{"compound": "m-HfO₂", "system": "(Fᵢ–Nb_Hf) defect complex, charge -2, spin 1, about C1 symmetry, nucleus: Hf with 7 O at 2.07 to 2.23 Å, 3.47 Å from the atom with the most spin", "method": "r²SCAN on HSE06 geometries", "remark": "hardly checked against measurements for such a metal; the isotropic part lacks core polarization", "¹⁷⁷Hf isotropic hyperfine parameter a_iso [MHz]": 6.01, "axial part (A∥ − A_iso)/2 of the ¹⁷⁷Hf hyperfine tensor [MHz]": 0.21}